We ran r²SCAN+U on BiVO3 (P21/c) and found that its maximum on-site magnetic moment is 1.53 μ_B, its saturation magnetization is 0.00 T and its energy change from FM to the most stable non-FM ordering is -2 meV per magnetic atom.
We ran r2SCAN meta-GGA on Rh2GaB (P-3m1, no. 164) and found that its V/N is 13 Å³/atom.
We ran r2SCAN meta-GGA on Sc2IrO5 (Cmcm, no. 63) and found that its mass per unit volume is 5.83 g/cm³, its energy above the convex hull of competing phases is 181 meV atom⁻¹, its atomization energy per atom is 6.26 eV/atom and its density of states at the Fermi level is 0.20 per eV per atom.
When beta-B2O3 (Cmc21) is calculated with G₀W₀@r²SCAN, before the exciton, the calculated G₀W₀ quasiparticle gap (excitonic effects neglected) is 12.26 eV.
We ran GGA-PBEsol on a (023)-oriented MoMn2C surface (Cmcm, no. 63) (spin-unpolarized) and found that its work function is 4.9 eV.
When Si3S7 (P-1, no. 2) is calculated with r²SCAN+rVV10, the mass per unit volume is 2.09 g/cm³, the energy above the convex hull of competing phases is 17 meV atom⁻¹ and the atomization energy per atom is 4.26 eV/atom.
When BiTi2O6 (P-62m, no. 189) is calculated with r²SCAN+rVV10, the V/N is 12 Å³/atom.
When Cu3SF (Amm2, no. 38) is calculated with r²SCAN+rVV10, the magnetic moment is 0.0 Bohr magnetons per atom.
When ordered Hf0.875Zr0.125C (Fm-3m, no. 225) is calculated with r2SCAN meta-GGA, the magnetic moment is 0.0 Bohr magnetons per atom.
We ran r²SCAN+rVV10 on InGa3Te8Cl12 (R32, no. 155) and found that its modulus of elasticity in shear is 3 GPa and its tensile modulus is 7 GPa.
We ran r2SCAN meta-GGA on Tl2RaGeTe4 (P21/c) and found that its energy above the convex hull of competing phases is 8 meV atom⁻¹ and its atomization energy per atom is 3.02 eV/atom.
We ran r²SCAN+U+rVV10 on LiCu2AsO4 (I-42m) and found that its magnetic moment is 0.0 Bohr magnetons per atom.
When Mg2CoRh5B2 (P4/mbm, no. 127) (double counting: fixed, bands: r2scan, kelvin: 600) is calculated with r²SCAN+DMFT at 600 K with a fixed double counting, paramagnetic, the gap in the paramagnetic DMFT spectral function is 0.0 eV, the largest screened local moment along one axis from paramagnetic DMFT is 1.84 μ_B and the highest DMFT-calculated instantaneous local moment along the quantization axis is 2.04 μ_B.
When NiIr2O5 (Cmc21, no. 36) is calculated with r²SCAN+U, the mass per unit volume is 10.47 g/cm³, the energy above the convex hull of competing phases is 61 meV atom⁻¹ and the density of states at the Fermi level is 0.36 per eV per atom.
When a (10-14)-oriented calcite-type strontium carbonate surface is calculated with r2SCAN meta-GGA, the valence band maximum below the vacuum level is 5.7 eV.
When Mn7C (Cmcm) is calculated with r2SCAN meta-GGA (remark: the magnetic order is undecided), the magnetic moment is 0.4 Bohr magnetons per atom.
We ran r²SCAN+rVV10 on MnZrSe3 (R3c) and found that its magnetic moment is 0.0 Bohr magnetons per atom.
When CrSi3 (C2/m, no. 12) is calculated with r2SCAN meta-GGA (remark: the magnetic order is undecided), the magnetic moment is 0.0 Bohr magnetons per atom.
When Sr2CoPd6 (Fm-3m, no. 225) is calculated with r2SCAN meta-GGA (remark: the magnetic order is undecided), the magnetic moment is 0.0 Bohr magnetons per atom.
We ran r²SCAN+U on iron(II) molybdate (P2/c, no. 13) (remark: not an altermagnet) and found that its maximum spin polarization of the current over all directions is 0.00 %, its largest altermagnetic band splitting is 0.00 eV and its average altermagnetic spin splitting is 0.000 eV.
We ran r²SCAN+U on vanadium sesquioxide (Pna21, no. 33) and found that its mass per unit volume is 4.66 g/cm³ and its energy above the convex hull of competing phases is 55 meV atom⁻¹. As measured, V2O3 (corundum, R-3c) has a density of 4.87 g/cm³ (given as specific gravity).
We ran r2SCAN meta-GGA on Sc5Sn3 (P63/mcm, no. 193) and found that its mass per unit volume is 5.15 g/cm³, its energy above the convex hull of competing phases is -82 meV atom⁻¹, its atomization energy per atom is 4.49 eV/atom and its density of states at the Fermi level is 0.62 per eV per atom.
We ran r2SCAN meta-GGA on Mn4Rh2IrPt (I4/mmm, no. 139) and found that its modulus of elasticity in shear is 102 GPa and its tensile modulus is 256 GPa.
When MgSn24S53 (Cm) is calculated with r²SCAN+rVV10, the depth of the highest occupied state below the vacuum level in an isolated layer is 6.74 eV, the ΔE_vac across an isolated layer is 0.23 eV, the calculated ΔE_g (free-standing 1L − bulk) is 0.40 eV, the net magnetic moment per unit area of a freestanding monolayer is 0 μB per nm² and the exfoliation energy is 10.5 meV/Å².